First-principles data

Compound; Space group; Functional; net spin moment with SOC [μB per formula unit]
SnGaNi14; P4/mmm; r²SCAN; 7.64
AlY4Te; Pnma; r²SCAN; 0.27
Sc4IrSb; P21/m; r²SCAN; 1.16
Sn2La4Si; C2/m; r²SCAN; 1.33